First-principles data

Calculations on a sheet of ZrSeHI (two layers, parallel, Se over H) with r2SCAN+D3(BJ) yield a computed energy band gap of 0.50 eV.

With HSE06, we obtain for an isolated sheet of CrSCl (2L, θ = 180°, Cl atop Cr) a computed energy band gap of 2.34 eV.

In experiments on NiSi (Pnma), the band gap is 0 eV (metallic, no gap). Calculations on MnP-type NiSi (#62) with HSE06 yield a computed energy band gap of 0.00 eV.

With SCAN, we obtain for ordered MgSnSb0.5P0.5As (#1) (superlattice period 2 + 2) a computed energy band gap of 0.76 eV.